First-principles data

| formula | symmetry | case | theory | remark | result |
|---|---|---|---|---|---|
| YAu5 | F-43m, cubic | - | r²SCAN | - | formation energy from the elements -0.48 eV per atom |
| ZrRuCoSi2 | I-4m2, tetragonal | - | PBEsol | - | lowest Γ-point phonon frequency excluding acoustic modes (imaginary reported as negative) 133.4 cm⁻¹; phonon-limited basal-plane resistivity at room temperature 24.01 micro-ohm cm; phonon-induced electrical resistivity in the c direction at room temperature 10.93 micro-ohm cm; electron-phonon coupling strength λ 0.266; electron mean free path at room temperature 8.146 nm |
| Mg3Pt2Cu | P4/mmm, tetragonal | - | PBEsol | - | B0 108 GPa |
| MgZnCdSnSe4 | I-4, tetragonal | - | r²SCAN | - | V/N 28.6 Å^3/atom |
| LaZn2GaGe | Imm2, orthorhombic | - | PBEsol | - | formation energy from the elements -0.50 eV per atom |
| CaRh2TlSn | I4mm, tetragonal | at 5 GPa | r²SCAN | - | V/N 21.0 Å^3/atom |
| OsAlCl6 | R-3m, rhombohedral | on the lattice of OsTlCl6 | AM05 | - | highest spin moment of any atom 1.838 μB |
| α-MgH2 | P42/mnm | at 3 GPa | r²SCAN | without LO-TO splitting | top zone-centre optical mode 1612 cm⁻¹ |
| Sr2AuBiO6 | C2/m, monoclinic | - | HSE06 | - | theoretical direct gap Eg,dir 3.079 eV |
| H4SnNCl3 | R3, rhombohedral | at 3 GPa | LDA | without LO-TO splitting | top zone-centre optical mode 3267 cm⁻¹ |
| Cu2ZnSnSeTe3 | Cm | +2% biaxial strain in the (001) plane | HSE06 | doubtful | theoretical energy gap 0.51 eV |
| K2SCl6 | Fm-3m, cubic | - | PBEsol | - | formation energy from the elements -1.07 eV per atom |
| CdGeN2 | I-42d | +0.8% biaxial strain in the (001) plane | PET-OMat-S (machine-learned potential) | - | V/N 13.6 Å^3/atom |
| PdAuZn | I4mm, tetragonal | - | r²SCAN | - | N(E) within ~0.2 eV of EF 0.289 states/eV per atom; average band velocity magnitude at EF 9.127 10⁵ m/s; direction-averaged Drude plasma frequency 7.072 eV; basal-plane Drude plasma energy ħω_p 6.769 eV; Drude plasma energy ħω_p along the c axis 7.643 eV; ρ × λ (directional average) 10.63 10⁻¹⁶ Ω m² |
| V3Cu | Pm-3n, cubic | - | PBEsol | - | single-crystal elastic constant C44 66.11 GPa; highest spin moment of any atom 0.174 μB; Poisson's ratio (Hill) 0.318; longitudinal wave speed cL in a polycrystal 6.569 km s⁻¹; polycrystalline transverse sound velocity 3.397 km s⁻¹; Debye temperature from elastic wave velocities 487.3 K |
| HfTeS4 | C2/m, monoclinic | - | SevenNet-l3i5+D3(BJ) (machine-learned potential) | - | V/N 22.3 Å^3/atom |
| ordered Ga0.6Al0.4Sb | C2, monoclinic | - | r²SCAN | - | V/N 29.1 Å^3/atom |
| Ca2NI | P63/mmc | at 1 GPa | r²SCAN | - | static dielectric constant κ 13.1 |
| YAgS2 | P2/m | - | HISS+SOC | - | theoretical energy gap 3.46 eV |
| Mg3Te2Se | Immm | - | HSE06 | - | theoretical direct gap Eg,dir 1.136 eV |
| ordered Sn0.2Si0.3Ge0.5 | R3m, rhombohedral | +0.75% shear strain between [0001] and [1-100] | r²SCAN | - | total energy per atom referenced to zero strain 0.180 meV/atom; shear stress 0.323 GPa |
| MnZnS2 | P-4m2, tetragonal | on the lattice of MnZnSe2 | HSE06 | - | theoretical energy gap 3.01 eV |
| Ga2AlPSb2 | Imm2, orthorhombic | - | r²SCAN | - | lowest Γ-point phonon frequency excluding acoustic modes (imaginary reported as negative) 58.01 cm⁻¹; κl,avg (300 K) 20.87 W/mK; average lattice thermal conductivity of the isotopically pure crystal at room temperature 21.33 W/mK |
| Ti2Si | I4/mcm, tetragonal | - | MS1 | - | V/N 15.5 Å^3/atom |